{"formula": "beta-YDS", "xc": "DFT (r2SCAN)", "volumetric mass density [g/cm³]": 4.01, "energy above the convex hull of competing phases [meV/atom]": -23, "cohesive energy of the solid [eV atom⁻¹]": 6.91, "expt.": "density = 4.05 g/cm³ (keiviite, monoclinic, thortveitite group)"}
{"formula": "Cs2Cu(SH)S", "sg": "P2_1/m", "xc": "r2SCAN+rVV10", "mean atomic volume [Å³ per atom]": 29.3}